Calculated properties

Calculations on Hf<sub>2</sub>CN in R-3m ((0001)-plane biaxial strain: -0.5%) with MACE-MPA-0 (machine-learned potential) yield a strain energy of 1.092 meV per atom and an average in-plane normal stress (+ tensile, − compressive) of -2.907 GPa.
With PET-OMat-S (machine-learned potential), we obtain for VN (vanadium nitride) in P6<sub>3</sub>/mmc ((0001)-plane biaxial strain: -0.5%) a strain energy of 0.920 meV per atom and an average in-plane normal stress (+ tensile, − compressive) of -3.482 GPa.
With MACE-MPA-0 (machine-learned potential), we obtain for SrMg3 in P63/mmc (+2.25% biaxial strain in the (0001) plane) a strain energy of 2.974 meV per atom and an average in-plane normal stress (+ tensile, − compressive) of 0.675 GPa.
Calculations on RbAlO<sub>2</sub> (rubidium aluminum oxide) in Fd-3m ((111)-plane biaxial strain: +1.6%) with GGA-PBE yield a strain energy of 5.237 meV per atom and an average in-plane normal stress (+ tensile, − compressive) of 3.232 GPa.
With GGA-PBEsol, we obtain for Ta<sub>3</sub>Nb<sub>3</sub>AsP<sub>5</sub> in Cm (-2.4% uniaxial strain parallel to [001]) a strain energy of 7.145 meV per atom and a stress along the uniaxial loading direction (positive for tension) of -5.922 GPa.
Calculations on PbBi intermetallic in P4/mmm ((110)-plane biaxial strain: -2%) with PET-OMAD-S (machine-learned potential) yield a strain energy of 2.216 meV per atom and an average in-plane normal stress (+ tensile, − compressive) of -0.624 GPa.
With GGA-PBE, we obtain for Cd2SeTe in R3m (+1% biaxial strain in the (0001) plane) a strain energy of 1.430 meV per atom and an average in-plane normal stress (+ tensile, − compressive) of 0.686 GPa.
Calculations on brookite (TiO<sub>2</sub>) ((100)-plane biaxial strain: +1.5%) with GFN1-xTB (tight binding) yield a strain energy of 2.994 meV per atom and an average in-plane normal stress (+ tensile, − compressive) of 3.113 GPa.